First-principles data

anatase TiO2 (I41/amd), Ni on Ti's site, charge +1, spin 1/2, about Cs symmetry, nucleus: Ti with 6 O at 1.93 to 1.98 Å, 5.55 Å from the atom with the most spin by DD-PBE0 on HSE06 geometries (remark: not checked against measurements; a lower, rearranged state exists) → quadrupole coupling eQVzz/h of ⁴⁷Ti 8.25 MHz